BeCd₃Se₄ (I4̄2m) was studied in DFT-PBEsol, where its lowest zone-center optical phonon frequency (negative if imaginary) equals 47.75 1/cm.